[r2SCAN+rVV10] SiO₂(101) surface (α-cristobalite) bearing 4.9 OH/nm² as single silanols, reaction Fe(CO)5 → Fe(CO)4* + CO (neutral ligand's displacement), lateral cell area of 1.63 nm²: product-state bond length of the newly formed Fe–O bond = 2.13 Å